Calculations on tetragonal CaGa6 (#123) (with the lattice vectors of SrGa6) with optPBE-vdW yield a calculated electronic band gap of 0.00 eV. Calculations on GaPbIO6 (P312) with GW (G0W0@r2SCAN) yield a calculated smallest direct gap of 4.434 eV.